DFT results

According to RPBE ΔSCF on r2SCAN+rVV10 geometries, a surface Ir atom (bonded to 9 Ir, and to S of the adsorbate; 1.2 Å below the adsorbate-free surface's top heavy atom) beside adsorbed atomic S on Ir(111), with a quarter layer of O in fcc hollows (2×2) (coverage 0.98 per nm²) has an Ir 4f7/2 core-level binding energy (CLBE, Fermi-level reference, aligned to one measured peak) of 60.45 eV and an iridium 4f7/2 core-electron binding energy shift (ΔCEBE) from the same level in the substrate of -0.36 eV.